Within GGA-PBEsol, Cs2AgRhCl6 [Fm-3m] is found to have a cell volume per atom of 25.1 Å³/atom. MgCdSi2SbAs3 [P1] was studied in GGA-PBEsol, where its average electron effective mass equals 0.11 m_0. Within GGA-PBEsol, Cs4Na2Li2TeSe3 [Fmm2] (3 GPa) is found to have a cell volume per atom of 28.5 Å³/atom. Hf4Ru [I4/m] was studied in DFT-LDA, where its density of electronic states g(E) within roughly 0.2 eV on either side of the Fermi level equals 1.122 states/eV per atom. Within DFT-LDA, AgCr4NiTe8 [F-43m] is found to have a density of electronic states g(E) within roughly 0.4 eV on either side of the Fermi level of 0.500 states/eV per atom, a spin polarization near the Fermi level of 32.17 % and a largest single-site spin moment (m_max) of 2.724 μB. Within GGA-PBEsol, Mg3NSb [Pm-3m] (at 2 GPa) (remark: without LO-TO splitting) is found to have a highest Γ-point phonon frequency of 476 cm-1. Within PET-OMat-S (machine-learned potential), HfZrSi [P4/nmm] (remark: without LO-TO splitting) is found to have a highest Γ-point phonon frequency of 321 cm-1. Si2Ge3C [Imm2] was studied in GGA-PBEsol, where its bulk modulus equals 100 GPa. Within GGA-PBEsol, GaAl6Sb7 [I-4m2] is found to have a formation energy from the elements of -0.11 eV per atom. LaTi2Ir3 [P4/mmm] was studied in vdW-DF (remark: doubtful), where its density of electronic states g(E) within roughly 0.2 eV on either side of the Fermi level equals 0.404 states/eV per atom. LiMoOsIn [F-43m] was studied in mBEEF, where its cell volume per atom equals 14.8 Å³/atom. MgSc3O [Pm-3m] (+1.5% [110]/[001] shear strain) was studied in HSE, where its minimum optical phonon frequency ω_min at the Γ point (imaginary modes negative) equals 213.2 cm-1. Pb2SnGeAs4 [I-4] was studied in HSE (remark: doubtful: the gap is so narrow that the bands may be inverted), where its hole effective mass (harmonic mean over directions) equals 0.485 m_0. Within HSE06+D3(BJ), ReMoS3Te [P3m1] is found to have a cell volume per atom of 17.7 Å³/atom. KPbSb [P63mc] was studied in PET-MAD-S 1.6+D3(BJ) (machine-learned potential), where its elastic stiffness c44 equals 17.35 GPa, its ν (Hill average) equals 0.247, its polycrystalline P-wave velocity equals 2.701 km s⁻¹, its polycrystalline transverse sound velocity equals 1.566 km s⁻¹ and its θD from elastic constants equals 155.3 K. Within DFT-LDA, LaScAl2 [Fm-3m] is found to have a density of electronic states g(E) within roughly 0.2 eV on either side of the Fermi level of 0.388 states/eV per atom and a mean magnitude of the group velocity on the Fermi surface of 4.146 10⁵ m/s.